Simulation summary

Compound; Space group; Functional; Remark; Magnetic moment [μB/atom]
CaDy₃Ni₆P₆O₂; P4mm, No. 99; LDA; 4f moments left out; 0.0